When R-3m CuCrO2(01-12) on P-4m2 InGaP2(100) [zincblende (110)] is calculated with r2SCAN+rVV10 with HSE06 band edges, the valence band offset of CuCrO2 with respect to InGaP2 is -0.598 eV and the conduction band offset of CuCrO2 with respect to InGaP2 is 0.882 eV.